Computed values

At the the study of doping limits (r²SCAN, against HSE06's band edges) level, KNa2BN2 (I4/mmm) shows a Fermi-level limit for hole doping, measured upward from the top of the valence band of 0.40 eV.

At the the study of doping limits (r²SCAN+rVV10, against HSE06's band edges) level, BaLuScTe4 (Pnma) shows a Fermi-level limit for hole doping, measured upward from the top of the valence band of -0.65 eV and an n-type dopability limit below the conduction-band minimum (CBM) of -0.55 eV.

At the the study of doping limits (r²SCAN+rVV10, against HSE06's band edges) level, CsAcTe2 (R-3m) shows a Fermi-level limit for hole doping, measured upward from the top of the valence band of 0.42 eV and an n-type dopability limit below the conduction-band minimum (CBM) of -0.91 eV.

According to the study of doping limits (r²SCAN, against HSE06's band edges), Cd$_{3}$MgS$_{4}$ (P$\bar{4}$3m, #215) has a Fermi-level limit for hole doping, measured upward from the top of the valence band of 0.89 eV, an n-type dopability limit below the conduction-band minimum (CBM) of 0.07 eV and a lower of the n-type and p-type doping limits of 0.07 eV.

At the the study of doping limits (r²SCAN+rVV10, against HSE06's band edges) level, wurtzite magnesium telluride shows a Fermi-level limit for hole doping, measured upward from the top of the valence band of 0.22 eV and an n-type dopability limit below the conduction-band minimum (CBM) of 0.03 eV.

According to the study of doping limits (r²SCAN+rVV10, against HSE06's band edges), yellow-phase cesium tin triiodide has a Fermi-level limit for hole doping, measured upward from the top of the valence band of -0.08 eV and an n-type dopability limit below the conduction-band minimum (CBM) of 1.08 eV.

According to the study of doping limits (r²SCAN+rVV10, against HSE06's band edges), CsScTe$_{2}$ (P6$_{3}$/mmc, #194) has a Fermi-level limit for hole doping, measured upward from the top of the valence band of -0.76 eV and an n-type dopability limit below the conduction-band minimum (CBM) of -0.50 eV.

According to the study of doping limits (r²SCAN, against HSE06's band edges), Cu3Mg2SbO6 (C2/m) has a Fermi-level limit for hole doping, measured upward from the top of the valence band of -0.95 eV and an n-type dopability limit below the conduction-band minimum (CBM) of 0.31 eV.

At the the study of doping limits (r²SCAN+rVV10, against HSE06's band edges) level, CuNaTe (P6$_{3}$/mmc, #194) shows a Fermi-level limit for hole doping, measured upward from the top of the valence band of -1.06 eV and an n-type dopability limit below the conduction-band minimum (CBM) of 1.47 eV.

According to the study of doping limits (r²SCAN, against HSE06's band edges), chalcopyrite magnesium silicon arsenide (I$\bar{4}$2d, #122) has a Fermi-level limit for hole doping, measured upward from the top of the valence band of 0.02 eV and an n-type dopability limit below the conduction-band minimum (CBM) of 0.07 eV.

At the the study of doping limits (r²SCAN, against HSE06's band edges) level, tetragonal LaOCl (P4/nmm) shows a Fermi-level limit for hole doping, measured upward from the top of the valence band of 1.10 eV and an n-type dopability limit below the conduction-band minimum (CBM) of -0.49 eV.

According to the study of doping limits (r²SCAN+rVV10, against HSE06's band edges), CdCsScTe$_{3}$ (Cmcm, #63) has a Fermi-level limit for hole doping, measured upward from the top of the valence band of -0.20 eV and an n-type dopability limit below the conduction-band minimum (CBM) of 0.40 eV.

At the the study of doping limits (r²SCAN, against HSE06's band edges) level, KPZn (P2$_{1}$3, #198) shows a Fermi-level limit for hole doping, measured upward from the top of the valence band of 0.04 eV and an n-type dopability limit below the conduction-band minimum (CBM) of 0.15 eV.

At the the study of doping limits (r²SCAN, against HSE06's band edges) level, sodium cerate (C2/m, #12) shows a Fermi-level limit for hole doping, measured upward from the top of the valence band of 1.33 eV and an n-type dopability limit below the conduction-band minimum (CBM) of 0.14 eV.

At the the study of doping limits (r²SCAN+rVV10, against HSE06's band edges) level, defect chalcopyrite HgIn$_{2}$Te$_{4}$ (I$\bar{4}$, #82) shows a Fermi-level limit for hole doping, measured upward from the top of the valence band of 0.36 eV and an n-type dopability limit below the conduction-band minimum (CBM) of 0.02 eV.

According to the study of doping limits (r²SCAN, against HSE06's band edges), F$_{3}$TlZn (Pm$\bar{3}$m, #221) has a Fermi-level limit for hole doping, measured upward from the top of the valence band of 0.26 eV and an n-type dopability limit below the conduction-band minimum (CBM) of 1.44 eV.